Computed values

We ran DFT-HSE06 on a Si dangling bond (backed by three O) with added O near the interface of SiO2 on Si0.5Ge0.5(001) strained to Si (3.2 Å into the amorphous SiO2 from interface 2) (remark: one site in one model; the passivant also bonds to other atoms) and found that its net spin moment (charge state -1) is 0.00 μB, its length of the O atom's shortest bond, to Si (charge state -1) is 1.598 Å and its intrinsic atomic orbital (IAO) charge of the O atom (charge state -1) is -0.93 e.
When oxygen interstitial close to the amorphous Al2O3/amorphous InGa3Zn2O8 interface (charge-dependent bonding (+1: 1 Al + 1 O, -2: 4 Al), 3.6 Å within a-Al2O3 from interface 1) is calculated with DFT-HSE06 (remark: one site in one model), the net spin moment (charge state -2) is 0.00 μB, the length of the O atom's shortest bond, to Al (charge state -2) is 1.773 Å and the intrinsic atomic orbital (IAO) charge of the O atom (charge state -2) is -0.87 e.
We ran DFT-HSE06 on Al-site Zn near the a-Al2O3/a-In3GaZn2O8 interface (2.3 Å deep in the a-Al2O3 layer measured from interface 2, bonded to 4 O) (remark: one site in one model) and found that its net spin moment (charge state 0) is 1 μB, its length of the Zn atom's shortest bond, to O (charge state 0) is 1.869 Å, its intrinsic atomic orbital (IAO) charge of the Zn atom (charge state 0) is 1.57 e and its largest Hirshfeld spin of one atom, on O (charge state 0) is 0.79 μB.
When a near-interface O vacancy complexed with 2 F atoms at a-Al2O3/β-Ga2O3(-201) (β-Ga2O3, d = 1.1 Å from interface 1) is calculated with DFT-HSE06 (remark: one site in one model), the net spin moment (charge state +2) is 0.00 μB.
When interstitial hydrogen near the interfaces of Si3N4 with the two polar faces of Al0.25Ga0.75N (Si3N4 on N-face Al0.25Ga0.75N(000-1), interface 2, 2.0 Å deep in the Al0.25Ga0.75N, 1 N neighbours for q = +1, 3 Al for q = -1) is calculated with DFT-HSE06 (remark: one site in one model), the net spin moment (charge state +1) is 0.00 μB, the length of the H atom's shortest bond, to N (charge state +1) is 1.020 Å and the intrinsic atomic orbital (IAO) charge of the H atom (charge state +1) is 0.26 e.
When an O vacancy with added F near the SiO2/Si(001) interface (model 3) (z = 0.3 Å into Si, with z = 0 at interface 1) is calculated with DFT-HSE06 (remark: one site in one model), the net spin moment (charge state +1) is 0.00 μB, the length of the F atom's shortest bond, to Si (charge state +1) is 1.792 Å and the intrinsic atomic orbital (IAO) charge of the F atom (charge state +1) is -0.46 e.
We ran DFT-HSE06 on V_O–Se complex near the a-SiO2/a-InGaZnO4 interface (a-InGaZnO4 side of interface 1, d = 1.3 Å) (remark: one site in one model; the passivant doesn't stay bonded at the defect) and found that its net spin moment (charge state +6) is 0.00 μB, its length of the Se atom's shortest bond, to O (charge state +6) is 1.683 Å and its intrinsic atomic orbital (IAO) charge of the Se atom (charge state +6) is 1.72 e.
When V_O–H complex near the a-ZrO2/a-Al2O3 interface (a-Al2O3 side of interface 1, d = 5.2 Å) is calculated with DFT-HSE06 (remark: one site in one model; its depth differs with its charge), the net spin moment (charge state -1) is 0.00 μB, the length of the H atom's shortest bond, to Al (charge state -1) is 1.579 Å and the intrinsic atomic orbital (IAO) charge of the H atom (charge state -1) is -0.22 e.
We ran DFT-HSE06 on Si on Ga's site near the interface of amorphous Al2O3 on amorphous InGaZnO4 (0.3 Å into the amorphous InGaZnO4 from interface 2, at a site bonded to 5 O) (remark: one site in one model) and found that its net spin moment (charge state +2) is 1 μB, its length of the Si atom's shortest bond, to O (charge state +2) is 1.651 Å, its intrinsic atomic orbital (IAO) charge of the Si atom (charge state +2) is 1.74 e and its largest Hirshfeld spin of one atom, on O (charge state +2) is 0.51 μB.
When the C interstitial near the Al2O3/4H-SiC(0001) interface (1.0 Å into the amorphous Al2O3 from interface 1, the Si face, (0001), of 4H-SiC against Al2O3, bonded to 1 O + 1 Si at charge +2, bonded to 1 Al + 1 H + 1 O + 1 Si at charge -2) is calculated with DFT-HSE06 (remark: one site in one model), the net spin moment (charge state 0) is 0.00 μB, the length of the C atom's shortest bond, to O (charge state 0) is 1.250 Å and the intrinsic atomic orbital (IAO) charge of the C atom (charge state 0) is -0.12 e.
When a near-interfacial V_Si center in a HfO2-on-Si(001) stack (1.6 Å into the Si from interface 2, the lower (001) face of Si against HfO2, at a site bonded to 4 Si) is calculated with DFT-HSE06 (remark: one site in one model; a charge may be bound only by the small cell), the net spin moment (charge state -1) is 1 μB, the shortest distance across the vacancy, Si-Si (charge state -1) is 2.96 Å and the largest Hirshfeld spin of one atom, on Si (charge state -1) is 0.53 μB.
When a Si vacancy decorated with 3 H atoms near the interface of Si3N4 on Si(001) (z = 3.8 Å into Si, with z = 0 at interface 1) is calculated with DFT-HSE06 (remark: one site in one model), the net spin moment (charge state 0) is 1 μB and the largest Hirshfeld spin of one atom, on Si (charge state 0) is 0.50 μB.
We ran DFT-HSE06 on an O vacancy with added S near the interface of amorphous Al2O3 on amorphous InGaZn4O7 (0.1 Å into the amorphous Al2O3 from interface 1) (remark: one site in one model; the defect moves or rebonds away from this site; its depth differs with its charge) and found that its net spin moment (charge state +6) is 0.00 μB, its length of the S atom's shortest bond, to O (charge state +6) is 1.475 Å and its intrinsic atomic orbital (IAO) charge of the S atom (charge state +6) is 1.67 e.
When an O vacancy near the polar 4H-SiC/SiO2 interfaces (model 3) (depth 3.2 Å in a-SiO2 from interface 1, on Si-face 4H-SiC (0001), site with 2 Si bonds) is calculated with DFT-HSE06 (remark: one site in one model), the net spin moment (charge state +2) is 0.00 μB and the shortest distance across the vacancy, Si-Si (charge state +2) is 4.20 Å.
When oxygen vacancy near the interface of germanium (111) with GeO2 (0.6 Å deep in the a-GeO2 layer measured from interface 1, bonded to 2 Ge) is calculated with DFT-HSE06 (remark: one site in one model), the net spin moment (charge state +1) is 1 μB, the shortest distance across the vacancy, Ge-Ge (charge state +1) is 4.72 Å and the largest Hirshfeld spin of one atom, on Ge (charge state +1) is 0.51 μB.
When an Al vacancy near the interface of Al2O3 on Al0.25Ga0.75N(0001) (4.1 Å into the Al0.25Ga0.75N from interface 2, the N face, (000-1), of Al0.25Ga0.75N against Al2O3, at a site bonded to 4 N) is calculated with DFT-HSE06 (remark: one site in one model), the net spin moment (charge state 0) is 3 μB, the shortest distance across the vacancy, N-N (charge state 0) is 3.43 Å and the largest Hirshfeld spin of one atom, on N (charge state 0) is 0.72 μB.